compound, space group, theory, remark, result
Be2Zn3S4Se, No. 119, hybrid DFT (HSE06), -, electron effective mass m* 0.26 m0
K2ZrTaO6, No. 225, DFT (r2SCAN), doubtful, electrical resistivity at 300 K 40.7 micro-ohm cm